Computed values

Q: What does r²SCAN+SOC give for HfTi3P2 (I4mm)?
A: The density of states within about 0.2 eV of the Fermi energy is 0.501 states/eV per atom.

Task: estimate the DFT (PBEsol) result for Sr2ZnHg2Al (P-6m2).
Answer: calculated band-gap energy 0.00 eV

Q: What does r2SCAN meta-GGA give for ordered MgS0.6Se0.4 (Immm) (remark: doubtful)?
A: The effective mass of electrons is 0.33 m_e.

Q: What does r²SCAN+rVV10 give for Bi replacing Mo (site 2 of 3) in TiMo3S2Se6 (P3m1) (1 in every 12 substituted)?
A: The density of states within about 0.4 eV of the Fermi energy is 0.264 states/eV per atom.